First-principles data

When HfSn4S6Se4 (P3m1, No. 156) is calculated with rVV10, the hole conductivity effective mass (directional harmonic mean) is 0.274 m0, the Voigt–Reuss–Hill shear modulus is 20.17 GPa, the isotropic Young's modulus in the Voigt–Reuss–Hill (VRH) scheme is 50.99 GPa, the elastic stiffness coefficient c11 is 109.1 GPa and the elastic stiffness coefficient c12 is 30.43 GPa.
We ran DFT (r2SCAN) on Ba2La2O2Se3 (C2/m) (remark: doubtful) and found that its hole conductivity effective mass (directional harmonic mean) is 0.710 m0.
We ran PBEsol+D3(BJ) on ZnHgSnGeP4 (I-4, No. 82) and found that its hole conductivity effective mass (directional harmonic mean) is 0.137 m0.
We ran DFT (PBEsol) on Sr6S5Te (C2/m, No. 12) and found that its hole conductivity effective mass (directional harmonic mean) is 0.491 m0, its Voigt–Reuss–Hill shear modulus is 31.36 GPa, its isotropic Young's modulus in the Voigt–Reuss–Hill (VRH) scheme is 77.50 GPa, its Poisson's ratio (Voigt–Reuss–Hill average) is 0.236 and its longitudinal wave speed c_L in a polycrystal is 4.759 km s⁻¹.
We ran DFT (r2SCAN) on BaMg2S3 (Immm, No. 71) and found that its hole conductivity effective mass (directional harmonic mean) is 0.537 m0.
When ZnSiN2 (zinc silicon nitride) (R3m, No. 160) is calculated with LMBJ, the hole conductivity effective mass (directional harmonic mean) is 0.812 m0.
We ran rVV10 on LaAlSb2S6 (R3m, No. 160) and found that its hole conductivity effective mass (directional harmonic mean) is 0.988 m0.
We ran SCAN on LaGe2TaO8 (I-4m2, No. 119) (remark: doubtful) and found that its hole conductivity effective mass (directional harmonic mean) is 0.844 m0.